formula & symmetry & theory & remark & result \\
\hline
ordered PbZn2S2.5Se0.5 & R3m & DFT (r2SCAN) & - & atomic volume 24.4 Å³ per atom \\
Be2Hg5Te7 & R3m & rMS-RPBEl & doubtful: it includes the strain energy of another functional's geometry & formation energy from the elements -0.20 eV atom⁻¹ \\